Simulation summary

borophosphosilicate glass (Si28B6P4O75, B:P:Si = 3:2:14), reaction Si-O + H2O → Si-OH + H-O of one molecule with one Si-O bond, at one 1.62 Å bond picked as typical, with the attacked Si bonded to 4 O, and the leaving O to 2 Si at an angle of 143° to the bond, with the molecule beside it, before it reacts
functional: r2SCAN+rVV10
remark: the glass is a bond-switching model
net charge on the attacked Si by Bader partitioning: 3.27 e
net atomic charge of the leaving O from Bader analysis: -1.63 e
Bader charge of the oxygen from the molecule: -1.25 e
net Bader charge on the transferring H: 0.63 e